{"formula": "cubic Mg4La4Li3CdIn4", "sg": "P-43m, No. 215", "xc": "HSE", "ν_VRH": 0.267, "vL (polycrystal) [km/s]": 3.895, "vt (polycrystal) [km/s]": 2.197, "Debye temperature derived from elastic moduli [K]": 247.1}
{"formula": "rhombohedral NaLaHf2O6", "sg": "R3, No. 146", "xc": "GGA-PBEsol", "ν_VRH": 0.299, "vL (polycrystal) [km/s]": 5.600, "vt (polycrystal) [km/s]": 3.000, "Debye temperature derived from elastic moduli [K]": 423.3}
{"formula": "orthorhombic CTe2", "sg": "Cmce, No. 64", "case": "at 4 GPa", "xc": "DFT-LDA", "remark": "doubtful", "ν_VRH": 0.262}
{"formula": "Sr2TiMoO6", "sg": "Fm-3m", "xc": "GGA-PBEsol", "ν_VRH": 0.272, "vL (polycrystal) [km/s]": 7.587, "vt (polycrystal) [km/s]": 4.245, "Debye temperature derived from elastic moduli [K]": 613.5}
{"formula": "cubic CsTaCl6", "sg": "F-43m, No. 216", "xc": "r²SCAN", "ν_VRH": 0.328, "vL (polycrystal) [km/s]": 1.770, "vt (polycrystal) [km/s]": 0.896, "Debye temperature derived from elastic moduli [K]": 91.59}
{"formula": "cubic KPN2", "sg": "Fd-3m, No. 227", "xc": "GGA-PBEsol", "ν_VRH": 0.253, "vL (polycrystal) [km/s]": 9.980, "vt (polycrystal) [km/s]": 5.736, "Debye temperature derived from elastic moduli [K]": 807.9}
{"formula": "K2CdZnF6", "sg": "Fm-3m", "case": "on the lattice of Rb2CdZnF6", "xc": "GGA-PBEsol", "ν_VRH": 0.330, "vL (polycrystal) [km/s]": 4.877, "vt (polycrystal) [km/s]": 2.459, "Debye temperature derived from elastic moduli [K]": 330.3}
{"formula": "altaite (PbTe)", "xc": "r²SCAN+rVV10", "ν_VRH": 0.246, "vL (polycrystal) [km/s]": 3.162, "vt (polycrystal) [km/s]": 1.836, "Debye temperature derived from elastic moduli [K]": 186.7, "lab value": "Poisson's ratio 0.27 (cubic, polycrystal, 293 K, isotropic average from single-crystal data), longitudinal speed of sound 2900 m/s, or 2.9 km/s (NaCl type), transverse speed of sound 1610 m/s (300 K, ultrasonic pulse-echo), Debye temperature 125 K (cubic, single crystal)"}